Q: What does PW6B95-D3(BJ)//ωB97X-D3(BJ) give for the gas-phase reaction HfCpCl3 + SiH(NH2)3 → HfHCl3 + Si(NH2)3(cyclo[CHCHCHCHCH]) (second reactant: a molecular model of a hydride on nitride; surface modeled: silicon nitride) (remark: not checked against measurements; the saddle lies below the separated products; another of the model's groups binds in the highest saddle, which may lie too low)?
A: The activation enthalpy at 298 K (from separated reactants, singlet path) is 121.1 kJ/mol.

Q: What does rev-vdW-DF2 give for CH3NC(CH3)NCHO* → CH3NC(CH3)NCO* + H* on Cu(111)?
A: The C-H distance in the transition state (breaking bond) is 1.70 Å, the magnitude of the transition state's imaginary frequency (rigid slab) is 683 cm-1, the net Bader charge on the adsorbate in the transition state is -0.67 e and the zero-point correction to the forward barrier is -0.21 eV.

Task: estimate the r2SCAN result for Li and In co-doped wurtzite ZnO (8.33% and 8.33% of cation sites, respectively) (zero external stress, random alloy modelled by one Zn40Li4In4O48 SQS, no domain walls) (remark: not checked against measurements).
Answer: piezoelectric constant e33 1.26 C/m², piezoelectric constant e31 -0.70 C/m², piezoelectric constant e15 -0.50 C/m² and piezoelectric constant e31,f of a clamped film -1.42 C/m²

Task: estimate the r2SCAN+rVV10//rev-vdW-DF2 result for the reaction Ru(PhEt)(chd)* → Ru(PhEt)* + chd* on Ru(0001) precovered with 1.3 PhEt per nm² (1.59 nm² cell, PhEt: ethylbenzene, chd: 1,3-cyclohexadiene) (remark: the same calculation in rev-vdW-DF2 missed its lab check on clean surfaces' barriers; the path may rise further; only an estimate, as no saddle converged).
Answer: activation barrier from the adsorbed reactant 0.90 eV

Task: estimate the HSE06 + Boltzmann transport with a constant relaxation time result for CsCl-type LiTl (r2SCAN-optimized geometry) (remark: the same calculation in r2SCAN missed its lab check on Hall coefficients for a constant mean free path).
Answer: ordinary weak-field Hall coefficient at 295 K (negative if electron-like) 0.005 ×10⁻¹⁰ m³/C

Q: What does r2SCAN+rVV10//rev-vdW-DF2 give for adsorbed Co(CH2CHCH2)(CO)2 on Si-terminated CoSi2(111) (remark: the same calculation in rev-vdW-DF2 missed its lab check; some starts fell apart, so it may be short-lived)?
A: The formation energy (against Co(s), CH4(g), H2O(g) and H2(g)) is 6.32 eV.

Task: estimate the r2SCAN result for the F_O-Ti_Hf associate in baddeleyite-type HfO2 (energetically preferred configuration in each charge state) (remark: not checked against measurements).
Answer: relaxation volume (charge +1, Fermi level at the valence band top) -5.3 Å³, relaxation volume (charge +1, Fermi level at the conduction band bottom) -4.4 Å³, slope of the formation energy with tensile biaxial strain in the (001) plane (charge +1, Fermi level at the valence band top) 108 meV/% and slope of the formation energy with tensile strain under uniaxial stress along [100] (charge +1, Fermi level at the valence band top) 53 meV/%

Q: What does r2SCAN+rVV10 give for an unsupported 5-cation-layer slab model of the (111) surface of cubic fluorite CeO2 (Fm-3m) (with 3 adsorbed H2O per face in a 51 Å² surface unit cell) (remark: not checked against measurements)?
A: The energy relative to the bulk cubic (fluorite, Fm-3m) phase and free H2O at 0 K is 93.7 meV per cation.